DFT results

LDA gives cubic CaLaZn4 (space group F-43m) a density of states within about 0.2 eV of the Fermi level of 0.505 states/eV per atom.
HSE06 predicts that orthorhombic YHfAg4 (space group Cmmm) has a density of states within about 0.2 eV of the Fermi level of 0.227 states/eV per atom.
r2SCAN+SOC predicts that tetragonal ZrNbCu2Si4 (space group P4mm) has a density of states within about 0.2 eV of the Fermi level of 0.186 states/eV per atom.
r2SCAN gives NbMoGe2 (space group Imm2) a density of states within about 0.2 eV of the Fermi level of 0.622 states/eV per atom, a mean Fermi velocity of 3.062 10⁵ m/s, a Drude plasma energy (mean over directions) of 3.377 eV and a resistivity times mean free path, ρλ (mean over directions) of 16.15 10⁻¹⁶ Ω m².
r2SCAN predicts that orthorhombic TaPt2 (space group Cmcm) (-0.75% axial strain in the [100] direction) has a density of states within about 0.2 eV of the Fermi level of 0.385 states/eV per atom, an energy relative to the unstrained cell of 3.909 meV/atom and a uniaxial stress, positive in tension of -3.065 GPa.
MS2 gives tetragonal ZrHfAg (space group P4/nmm) (lattice parameters set to ZrTaAg values) a density of states within about 0.2 eV of the Fermi level of 1.170 states/eV per atom.
MS2 predicts that cubic CaSrAgGa (space group F-43m) has a density of states within about 0.2 eV of the Fermi level of 0.720 states/eV per atom and a mean Fermi velocity of 5.544 10⁵ m/s.
PBEsol gives monoclinic TiNb5 (space group C2/m) a density of states within about 0.2 eV of the Fermi level of 1.548 states/eV per atom, a shear modulus (Hill average) of 30.36 GPa, a Young's modulus (Hill average) of 85.91 GPa, a Poisson's ratio (Hill average) of 0.415, a longitudinal speed of sound in a polycrystal of 5.058 km/s and a transverse speed of sound in a polycrystal of 1.927 km/s.
v2-sregTM gives rock-salt GaTe (space group Fm-3m) (+4.5% shear strain between [001] and [110]) a density of states within about 0.2 eV of the Fermi level of 0.424 states/eV per atom and a mean Fermi velocity of 10.54 10⁵ m/s.
PBEsol predicts that IrPdCuAl (space group F-43m) (-0.5% uniaxial strain along [110]) has a density of states within about 0.2 eV of the Fermi level of 0.376 states/eV per atom, a mean Fermi velocity of 5.416 10⁵ m/s, an energy relative to the unstrained cell of 0.208 meV/atom and a uniaxial stress, positive in tension of -1.036 GPa.
r2SCAN predicts that Mg3Au2Ag (space group P4/mmm) has a density of states within about 0.2 eV of the Fermi level of 0.274 states/eV per atom, a Drude plasma energy (mean over directions) of 8.107 eV, a Drude plasma energy (in the basal plane) of 8.241 eV, a Drude plasma energy (along c) of 7.831 eV, a resistivity times mean free path, ρλ (mean over directions) of 9.906 10⁻¹⁶ Ω m² and a resistivity times mean free path, ρλ (in the basal plane) of 9.588 10⁻¹⁶ Ω m².
LDA predicts that trigonal In2Ga2Sb3As (space group P3m1) (-1.5% isotropic strain within the (0001) plane) has a density of states within about 0.2 eV of the Fermi level of 0.088 states/eV per atom, an energy relative to the unstrained cell of 4.744 meV/atom and a mean in-plane stress, positive in tension of -1.718 GPa.
r2SCAN predicts that cubic SrAlF6 (space group Fm-3m) ((001)-plane biaxial strain: +3.6%, cell clamped out of plane) has a density of states within about 0.2 eV of the Fermi level of 1.774 states/eV per atom, an energy relative to the unstrained cell of 18.17 meV/atom and a mean in-plane stress, positive in tension of 3.768 GPa.
LAK predicts that Ti2LiSb3 (space group P-4m2) has a density of states within about 0.2 eV of the Fermi level of 0.579 states/eV per atom.
PBEsol gives tetragonal CuGaGe (space group P4/nmm) a density of states within about 0.2 eV of the Fermi level of 0.377 states/eV per atom, a Drude plasma energy (mean over directions) of 7.472 eV, a Drude plasma energy (in the basal plane) of 7.577 eV, a Drude plasma energy (along c) of 7.258 eV, a resistivity times mean free path, ρλ (mean over directions) of 9.232 10⁻¹⁶ Ω m² and a resistivity times mean free path, ρλ (in the basal plane) of 8.919 10⁻¹⁶ Ω m².
LDA (VWN) gives tetragonal CsCo2P2 (space group I4/mmm) a density of states within about 0.2 eV of the Fermi level of 0.448 states/eV per atom.
MS2 predicts that trigonal BePb2SSe2 (space group P-3m1) has a density of states within about 0.2 eV of the Fermi level of 0.052 states/eV per atom.
rev-vdW-DF2 predicts that HfTiZnIn (space group P4mm) (+2.4% biaxial strain in the (001) plane) has a density of states within about 0.2 eV of the Fermi level of 0.999 states/eV per atom, a mean Fermi velocity of 2.390 10⁵ m/s, an energy relative to the unstrained cell of 6.882 meV/atom and a mean in-plane stress, positive in tension of 1.759 GPa.
HSE06 gives TaAu (space group P4/nmm) (on the lattice of TaPt) a density of states within about 0.2 eV of the Fermi level of 0.776 states/eV per atom and a mean Fermi velocity of 3.741 10⁵ m/s.
PBEsol predicts that RuCu2Al (space group F-43m) has a density of states within about 0.2 eV of the Fermi level of 0.381 states/eV per atom and a mean Fermi velocity of 4.943 10⁵ m/s.
LDA predicts that hexagonal CSi3 (space group P-6m2) has a density of states within about 0.2 eV of the Fermi level of 0.237 states/eV per atom.
PBEsol predicts that tetragonal Sb2CrO2Se3 (space group I4/mmm) has a density of states within about 0.2 eV of the Fermi level of 0.559 states/eV per atom, a spin polarisation near the Fermi level of 42.10 %, a shear modulus (Hill average) of 37.76 GPa, a Young's modulus (Hill average) of 98.96 GPa, an elastic constant C11 of 143.6 GPa and an elastic constant C12 of 85.35 GPa.
r2SCAN+rVV10 predicts that Cr3Si (space group Pm-3n) has a density of states within about 0.2 eV of the Fermi level of 0.647 states/eV per atom.
SOGGA predicts that tetragonal BaSr2AlO (space group P4/mmm) has a density of states within about 0.2 eV of the Fermi level of 0.819 states/eV per atom, a shear modulus (Hill average) of 24.58 GPa, a Young's modulus (Hill average) of 61.42 GPa, an elastic constant C11 of 66.29 GPa, an elastic constant C12 of 38.55 GPa and an elastic constant C13 of 20.40 GPa.
MS-PBEl gives trigonal HfVSi2C4 (space group P3m1) a density of states within about 0.2 eV of the Fermi level of 0.232 states/eV per atom.
PBEsol predicts that L12 TaRh3 (space group Pm-3m) (+6.75% shear, axes [110] and [001]) has a density of states within about 0.2 eV of the Fermi level of 0.537 states/eV per atom, a mean Fermi velocity of 5.248 10⁵ m/s, an energy relative to the unstrained cell of 42.83 meV/atom and a shear stress of 14.25 GPa.
r2SCAN predicts that Ni3B (space group R-3c) (on the lattice of Ni3C) has a density of states within about 0.2 eV of the Fermi level of 0.429 states/eV per atom.
rMS-RPBEl gives tetragonal BaCuZnGa2 (space group I-4m2) a density of states within about 0.2 eV of the Fermi level of 0.625 states/eV per atom.
PBEsol predicts that ZrNi2Si2 (space group I4/mmm) (-1.2% biaxial strain in the (001) plane) has a density of states within about 0.2 eV of the Fermi level of 0.639 states/eV per atom, an energy relative to the unstrained cell of 2.979 meV/atom and a mean in-plane stress, positive in tension of -2.958 GPa.
r2SCAN predicts that tetragonal CuInSn (space group P4/nmm) has a density of states within about 0.2 eV of the Fermi level of 0.384 states/eV per atom, a Drude plasma energy (mean over directions) of 7.257 eV, a Drude plasma energy (in the basal plane) of 7.394 eV, a Drude plasma energy (along c) of 6.976 eV, a resistivity times mean free path, ρλ (mean over directions) of 10.62 10⁻¹⁶ Ω m² and a resistivity times mean free path, ρλ (in the basal plane) of 10.26 10⁻¹⁶ Ω m².
LDA (VWN) predicts that trigonal Mo2SSe2Te (space group P3m1) has a density of states within about 0.2 eV of the Fermi level of 0.431 states/eV per atom.
r2SCAN gives tetragonal HfTiNbN3 (space group I4mm) a density of states within about 0.2 eV of the Fermi level of 0.339 states/eV per atom, a Drude plasma energy (mean over directions) of 7.141 eV, a Drude plasma energy (in the basal plane) of 8.644 eV, a Drude plasma energy (along c) of 1.880 eV, a resistivity times mean free path, ρλ (mean over directions) of 8.065 10⁻¹⁶ Ω m² and a resistivity times mean free path, ρλ (in the basal plane) of 5.550 10⁻¹⁶ Ω m².